Crystal; Space group; Method; Result
Sr5Zn2Al; I4/mcm; r2SCAN meta-GGA; "Zn 3d electron count per atom (filled states) 10; centre of gravity of the occupied Zn 3d states with respect to the Fermi energy -7.28 eV; Al 3p electron count per atom (filled states) 3.7; centre of gravity of the occupied Al 3p states with respect to the Fermi energy -0.83 eV"
K2Co(C2O4)2·6H2O; P21/c; r2SCAN+U+rVV10; "K 3p electron count per atom (filled states) 6.0; occupied K 3p band centre relative to the VBM -11.57 eV; Co 3d electron count per atom (filled states) 7.2; occupied Co 3d band centre relative to the VBM -1.98 eV; H 1s electron count per atom (filled states) 0.4; occupied H 1s band centre relative to the VBM -7.40 eV"
LaB12H12; P31c; r2SCAN meta-GGA; "H 1s electron count per atom (filled states) 0.9; occupied H 1s band centre relative to the VBM -7.93 eV"
CsLiSnBr6; P312; r2SCAN+rVV10; "Cs 5p electron count per atom (filled states) 6.0; occupied Cs 5p band centre relative to the VBM -6.60 eV; Sn 5s electron count per atom (filled states) 1.2; occupied Sn 5s band centre relative to the VBM -7.15 eV; Sn 5p electron count per atom (filled states) 1.9; Br 4p electron count per atom (filled states) 5.5"
TiGa6; P63/mmc; r2SCAN meta-GGA; "Ti 3d electron count per atom (filled states) 3.1; centre of gravity of the occupied Ti 3d states with respect to the Fermi energy -2.27 eV; Ga 4s electron count per atom (filled states) 1.0; centre of gravity of the occupied Ga 4s states with respect to the Fermi energy -6.63 eV; Ga 4p electron count per atom (filled states) 2.0; centre of gravity of the occupied Ga 4p states with respect to the Fermi energy -4.28 eV"
Mg2ZnNpO6; R3; r2SCAN+U; "O 2p electron count per atom (filled states) 4.9; occupied O 2p band centre relative to the VBM -2.30 eV"
CuMgP2O7; P-1; r2SCAN+U; "Cu 3d electron count per atom (filled states) 9.2; occupied Cu 3d band centre relative to the VBM -3.03 eV; P 3p electron count per atom (filled states) 1.1; occupied P 3p band centre relative to the VBM -5.53 eV; O 2p electron count per atom (filled states) 5.1; occupied O 2p band centre relative to the VBM -3.14 eV"
Sc6Ni16Ga7; Fm-3m; r2SCAN meta-GGA; "Sc 3d electron count per atom (filled states) 1.8; centre of gravity of the occupied Sc 3d states with respect to the Fermi energy -2.13 eV; Ni 3d electron count per atom (filled states) 8.9; centre of gravity of the occupied Ni 3d states with respect to the Fermi energy -2.02 eV; Ga 4s electron count per atom (filled states) 1.2; centre of gravity of the occupied Ga 4s states with respect to the Fermi energy -7.59 eV"
Ba3RhZn; Pmmn; r2SCAN+rVV10; "Ba 5p electron count per atom (filled states) 6.0; centre of gravity of the occupied Ba 5p states with respect to the Fermi energy -14.18 eV; Rh 4d electron count per atom (filled states) 9.0; centre of gravity of the occupied Rh 4d states with respect to the Fermi energy -1.88 eV; Zn 3d electron count per atom (filled states) 10; centre of gravity of the occupied Zn 3d states with respect to the Fermi energy -7.27 eV"
Sc5Ga2Sb; I4/mcm; r2SCAN meta-GGA; "Sb 5s electron count per atom (filled states) 1.5; centre of gravity of the occupied Sb 5s states with respect to the Fermi energy -10.21 eV; Sb 5p electron count per atom (filled states) 4.0; centre of gravity of the occupied Sb 5p states with respect to the Fermi energy -3.44 eV"
Ca2Ni6SiP; R-3m; r2SCAN meta-GGA; "Ni 3d electron count per atom (filled states) 9.0; centre of gravity of the occupied Ni 3d states with respect to the Fermi energy -1.92 eV; Si 3p electron count per atom (filled states) 3.4; centre of gravity of the occupied Si 3p states with respect to the Fermi energy -3.79 eV; P 3p electron count per atom (filled states) 4.1; centre of gravity of the occupied P 3p states with respect to the Fermi energy -5.10 eV"
La2Sc3Si4; P21/c; r2SCAN meta-GGA; "Si 3p electron count per atom (filled states) 3.1; centre of gravity of the occupied Si 3p states with respect to the Fermi energy -2.36 eV"
La2Fe2Si2C; C2/m; r2SCAN meta-GGA; "La 5d electron count per atom (filled states) 2.2; La 4f electron count per atom (filled states) 0.2; centre of gravity of the occupied La 4f states with respect to the Fermi energy -1.99 eV; Fe 3d electron count per atom (filled states) 6.8; centre of gravity of the occupied Fe 3d states with respect to the Fermi energy -2.46 eV; Si 3p electron count per atom (filled states) 3.0"
Li6Nd(BO3)3; P21/c; r2SCAN meta-GGA; "Nd 5d electron count per atom (filled states) 1.2; occupied Nd 5d band centre relative to the VBM -3.01 eV; B 2p electron count per atom (filled states) 1.1; occupied B 2p band centre relative to the VBM -4.16 eV; O 2p electron count per atom (filled states) 5.1; occupied O 2p band centre relative to the VBM -2.48 eV"
AuIBr; P-1; r2SCAN+rVV10; "Au 5d electron count per atom (filled states) 9.5; centre of gravity of the occupied Au 5d states with respect to the Fermi energy -3.91 eV; I 5p electron count per atom (filled states) 5.1; centre of gravity of the occupied I 5p states with respect to the Fermi energy -3.14 eV; Br 4p electron count per atom (filled states) 5.4; centre of gravity of the occupied Br 4p states with respect to the Fermi energy -3.16 eV"
C26H28N4O10; P-1; r2SCAN+rVV10; "N 2p electron count per atom (filled states) 3.1; occupied N 2p band centre relative to the VBM -4.62 eV"